Pt2AgAuGa4 [#6]; WC (remark: doubtful: it includes the strain energy of another functional's geometry); E_form: -0.38 eV atom⁻¹
HgTl [Pm-3m]; r²SCAN+SOC; E_form: 0.00 eV atom⁻¹
Ba2Ge2AsP3 [#5]; PBEsol+D3(BJ); E_form: -0.64 eV atom⁻¹
ordered KTe0.5Se1.5 [#14]; r2SCAN; E_form: -0.85 eV atom⁻¹
KLiS [#194]; BEEF-vdW; E_form: -1.28 eV atom⁻¹
Na4GaI5 [#12]; LDA (remark: doubtful: it includes the strain energy of another functional's geometry); E_form: -1.30 eV atom⁻¹
SrYGa4 [#119]; HSE06 (remark: doubtful: it includes the strain energy of another functional's geometry); E_form: -0.58 eV atom⁻¹
Ni3PtO8 [#164]; RPA@r²SCAN; E_form: -0.64 eV atom⁻¹
FeIr2Rh [#139]; TM (remark: doubtful: it includes the strain energy of another functional's geometry); E_form: -0.04 eV atom⁻¹
Zn4CuAg3 [#166]; SevenNet-0 (machine-learned potential); E_form: -0.04 eV atom⁻¹
Ta2Te3 [#11], two-dimensional structure, 1-layer slab; r²SCAN+D3(BJ); E_form: -0.25 eV atom⁻¹
CaPtSn [P-62m]; r2SCAN; E_form: -0.96 eV atom⁻¹